polar orthorhombic HfO2 [Pca2_1, No. 29], complex of Zr at the Hf position and interstitial O, charge +1, spin 1/2, about C1 symmetry, nucleus: O with 1 O at 1.31 Å, 1 Zr at 2.16 Å and 2 Hf at 2.19 to 2.84 Å, part of the defect, 1.31 Å from the atom with the most spin by hybrid DFT (HSE06) (remark: this charge is never the stable one; the electron may be partly the host's own) -> principal ¹⁷O hyperfine value (smallest in size) 31.6 MHz, principal ¹⁷O hyperfine value (middle in size) 35.7 MHz, principal ¹⁷O hyperfine value (largest in size) -163 MHz, core-polarization part of the isotropic ¹⁷O hyperfine coupling 53.2 MHz